Computed values

compound & space group & case & theory & remark & result \\
\hline
the reactant complex of the gas-phase protolysis Ti(NH2)3F + NH3 → Ti(NH2)4 + HF & - & singlet & ωB97M-V//ωB97X-D3(BJ) & not checked against measurements & enthalpy minus the summed enthalpies of the isolated reactants, all at 298 K -37.1 kJ/mol \\
the gas-phase protolysis SiH(N(CH3)2)(NH2)2 + NH3 → Si(N(CH3)2)(NH2)3 + H2 & - & - & ωB97X-D3(BJ) & - & entropy of reaction at 298 K and 1 bar -43.3 J/(mol K); ΔZPE_rxn -15.1 kJ/mol \\
amorphous Ga-Zn mixed oxide with a molar Ga-to-Zn ratio of 1:1 & - & O atom (bonded to 1 Ga and 3 Zn; 2.49 Å from the defect) at an O vacancy holding one H (charge -1; as H on metal; the missing O was bonded to 2 Ga and 2 Zn; nearest metals Ga at 1.1 Å, Ga at 1.7 Å, Zn at 2.3 Å, Zn at 2.4 Å and Zn at 3.5 Å) & LAK on r2SCAN geometries & such values missed their lab check; a learned potential made the glass; metals trap two of the electrons & ¹⁷O quadrupolar coupling constant C_Q -2.95 MHz \\
SiH3SiHSiH3 adsorbed on Si-terminated C54-TiSi2(111) precovered with 3.9 (Cp) per nm² & - & 1.82 nm² cell & rev-vdW-DF2 & this method missed its lab check on clean surfaces; the layer rearranges into a higher form than its reference, and a lower one may exist; the layer has a lower arrangement that the search missed; the clean surface's cell may differ in width & weakening of adsorption relative to the clean surface (positive if weaker) 1.42 eV \\
(0001)-oriented β-Si3N4 with surface concentrations of 6.0 × 10¹⁴ OH/cm² and 6.0 × 10¹⁴ NH/cm² & - & Ta atom (bonded to 5 Cl, and to O of the surface) of intact adsorbed TaCl5, adsorbate coverage of 0.67 per nm² & PBEsol ΔSCF on r2SCAN+rVV10 geometries & not checked against measurements; the surface is metastable, as it has a lower form; a bond of the surface opens; less sure, as electrons probably drifted into a level that the hole pulls down; less sure for a transition metal in a compound & Ta 4f7/2 binding energy shift relative to Ta bonded to 5 Cl in gas-phase TaCl5 -1.59 eV \\
amorphous multicomponent oxide with In, Ga and Zn cations in a mole ratio of 2:1:3 & - & hydroxyl's O at interstitial H (charge +1) & HSE06 ΔSCF on r2SCAN geometries & a learned potential made the glass; without the cell's charged background, about 0.2 eV higher per unit of positive charge; some sites include a lasting rearrangement of the glass & ΔEB(O 1s) relative to the O average in the defect-free film (mean of 29 sites) 1.42 eV; XPS binding-energy shift of O 1s from the oxygen average in the defect-free film (lowest value among 29 sites) 0.51 eV; highest O 1s core-level shift among 29 sites, relative to the mean O 1s binding energy of the defect-free film 2.27 eV; O 1s core-level shift (CLS) from the mean O 1s binding energy of the defect-free film, averaged over the 8 sites with 2 In and 1 Zn nearest neighbours 1.27 eV; mean O 1s core-level binding-energy shift over the 3 sites bonded to 3 In (relative to the O mean in the defect-free film) 1.62 eV; O 1s BE shift vs. the defect-free film's O mean (average of the 5 sites with 1 In, 1 Ga, and 1 Zn nearest neighbors) 1.69 eV \\
ferroelectric orthorhombic hafnia & - & W_Hf, charge +1, spin 1/2, about C1 symmetry, nucleus: O with 1 W at 2.01 Å and 3 Hf at 2.15 to 2.36 Å, 2.01 Å from the atom with the most spin & PBEsol on HSE06 geometries & the electron may be partly the host's own & isotropic ¹⁷O hyperfine constant A_iso 2.00 MHz; electron–nuclear dipolar coupling constant T for ¹⁷O (A∥ = A_iso + 2T) -4.03 MHz; CQ(¹⁷O) -2.57 MHz; N↑ − N↓ in the atom's Voronoi cell 0.029 electrons \\
regular near-interface Si-Si bond in SiO2/Si(001) after Cl addition (model 2) & - & distance from interface 1 into the Si: 1.9 Å & r2SCAN & one site in one model; the defect moves or rebonds away from this site; includes a wider rearrangement of the stack; its rebonding leaves an atom further out short of a bond; the same calculation in HSE06 missed its lab check & defect level (+1/0) above EV of silicon 0.19 eV \\
SiO2 (amorphous, surface OH: 4.1 nm⁻²) & - & band of the Si-O stretch of OH bonded to Si (mixed with the bend of OH bonded to Si; motion of the slab's own bonds; the higher in wavenumber of 2 such; one mode per cell) at the reacting site after the step O-H* + SiH3(NiPr2) → O-SiH3* + HNiPr2, 1.5 nm² surface cell & PBEsol & not checked against measurements; one small patch, and a learned potential made the glass; the product may have lower forms; rough, from few k-points & per-cell infrared absorption intensity summed over x and y in the surface plane 29 km/mol \\
substitutional potassium on an molybdenum site in a-MoN & - & averaged over sites & RPBE on r2SCAN geometries & not checked against measurements; a learned potential made the glass; other atoms move most in some hops; some hops don't start from their lowest state; only 1 site gave a value; sites were chosen for an easy hop of the host's atom & Em (hop into adjacent Mo vacancy) 0.43 eV \\
germanium (Ge) & Fd-3m & As on Ge's site at the 90° Shockley partial, Burgers vector 1/6⟨112⟩, line along ⟨110⟩, glide plane (111), core structure: glide set, with the single-period reconstruction, one defect per 16.1 Å of line & HSE06 on r2SCAN geometries & the same calculation in r2SCAN missed its lab check in Si; an electronic state is unsure & defect–dislocation binding energy at EF = EV + 0.04 eV, positive for attraction 0.24 eV; defect–dislocation binding energy at EF = EV + 0.61 eV, positive for attraction 0.90 eV \\
TiRu & Pm-3m & (100)-oriented surface, Ti site 1.25 Å under the highest surface atom, stepped slab, 15.3 Å thick, 3.07 × 6.13 Å² cell & r2SCAN & r2SCAN probably overstates the clean faces' magnetism & net Bader charge 1.30 e; nearest Ti–Ru separation 2.476 angstrom \\
an S vacancy with added H near the interface of amorphous HfO2 on monolayer MoS2 & - & 1.5 Å into the monolayer MoS2 from interface 1 & r2SCAN+rVV10 & one site in one model; the passivant doesn't stay bonded at the defect; its depth differs with its charge; not checked against measurements & ΔE of passivation with a H2 molecular reference at EF = E_midgap(1L MoS2), negative = exothermic -1.30 eV \\
Zn-doped InAlP2 (P-4m2, 6.25% of In sites substituted, 6.8×10²⁰ cm⁻³) & - & periodically doped ordered alloy, neutral impurities, r2SCAN cell parameters from before doping, excluding SOC & HSE06 on r2SCAN geometries & not checked against measurements & number of free holes per dopant atom 1; theoretical energy gap of the pure host crystal 2.266 eV \\
outward diffusion of N at the stepped Ru(10-15) surface & - & 1.0 N atoms/nm², from its most stable site 2.15 to 4.3 Å deep to that up to 2.15 Å deep & rev-vdW-DF2 + harmonic transition-state theory & this method missed its lab check & log₁₀[k(200 °C)/s⁻¹] 0.9; log₁₀[k(300 °C)/s⁻¹] 3.0; log₁₀[k(400 °C)/s⁻¹] 4.5 \\
amorphous Ga-Zn mixed oxide with a molar Ga-to-Zn ratio of 5:1 & - & O atom (bonded to 3 Ga; 2.89 Å from the defect) at an O vacancy (charge 0; the missing O was bonded to 3 Ga; nearest metals Ga at 1.4 Å, Ga at 1.6 Å, Ga at 2.6 Å, Ga at 3.3 Å and Ga at 3.3 Å) & r2SCAN & such values missed their lab check; a learned potential made the glass; includes a lasting rearrangement of the glass & ¹⁷O quadrupolar coupling constant C_Q 6.12 MHz; ηQ 0.26 \\
niobium disilicide (NbSi2) & P6222 & W_Si & r2SCAN & - & q_Bader(W) -0.04 e; magnetic moment on the W atom 0 μB; defect relaxation volume 6.0 Å3; nearest W–Si separation 2.63 angstrom; nearest W–Nb separation 2.66 angstrom \\
Si dangling bond (backed by one Ge, one O and one Si) near the interface of HfO2/SiO2 on Si0.75Ge0.25(001) strained to Si & - & 0.6 Å into the Si0.75Ge0.25 from interface 1, the upper (001) face of Si0.75Ge0.25 against SiO2, total charge +1, reaction: Si-H → H in one of that atom's back bonds & HISS & one path at one site in one model; the end is hardly a minimum; the same calculation in HSE06 missed its lab check & FS energy w.r.t. neutral passivated site + h⁺ at E_VBM(Si0.75Ge0.25) 2.05 eV \\
NbCl4F + HF → NbCl3F2 + HCl TS (protolysis, gas phase) & - & singlet PES & ωB97X-D3(BJ) & - & imaginary frequency magnitude 652 cm^-1; net charge of the first reactant fragment from Hirshfeld population analysis 0.06 e \\
reaction 2 Ni(PF3)4(g) + 3 AlI3(g) + 9/2 H2(g) → Ni2Al3(s) + 8 PF3(g) + 9 HI(g) & - & - & optB88-vdW//rev-vdW-DF2 & this method missed its lab check, putting depositions too far uphill & reaction energy without zero-point or thermal corrections 9.41 eV; reaction free energy at 200 °C with each gas at 1 bar 3.16 eV; reaction free energy at 300 °C with each gas at 1 bar 2.01 eV; reaction free energy at 400 °C with each gas at 1 bar 0.87 eV \\
gas-phase protolysis Pt(CH3)2(cod) + HBr → Pt(CH3)(cod)Br + CH4 & - & cod: 1,5-cyclooctadiene & ωB97M-V//ωB97X-D3(BJ) & this method missed its lab check on activation energies & activation enthalpy at 298 K relative to the separated reactants on the singlet surface 29.5 kJ/mol \\
hydroxylated α-Al2O3(0001) (15.3 bridging OH nm⁻²) & - & reaction O-H* + TiCp(NMe2)3 → O-Ti(C5H5)(NMe2)2* + HNMe2 (first ligand exchange), cell area 1.37 nm² & r2SCAN+rVV10 & this method missed its lab check on barriers; a lower path may exist; includes a rearrangement after desorption & overall energy barrier including desorption (largest rise from any state to a subsequent one) 1.53 eV \\
vanadium (V) & Im-3m & cleavage on the (100) plane, cleaved between atomic layers spaced 1.49 Å apart & r2SCAN & r2SCAN probably overstates the clean faces' magnetism & largest local moment μ_max for a cleavage gap opened by 1.9 Å without relaxation 1.17 μB; largest local moment μ_max for a cleavage gap opened by 2.6 Å without relaxation 1.31 μB; largest local moment μ_max for a cleavage gap opened by 3.6 Å without relaxation 1.42 μB; maximum local magnetic moment at large rigid separation 1.44 μB \\
Sb2Te3 & - & recoiling Te atom, tetradymite structure, bonded to 3 Sb, 140-atom cell at 0 K, at r2SCAN+rVV10's lattice, kicked about 3° off [10-10], 64° from pointing at a bonded neighbour, on a line that passes 1.8 Å from the Sb atom 4.9 Å ahead & r2SCAN molecular dynamics & not checked against measurements & stored energy E_stored of the relaxed displacement damage from a primary knock-on atom of 8.29 eV 3.40 eV \\